Simulation summary

| Crystal | Theory | Remark | Reaction energy (each species adsorbed separately) [eV] |
|---|---|---|---|
| the reaction TiI4* + SiH3* → TiI3* + SiH3I* on Si-terminated C54-TiSi2(111) | optB88-vdW//rev-vdW-DF2 | this method puts whole depositions too far uphill; a pose with a barely broken bond is lower | 0.02 |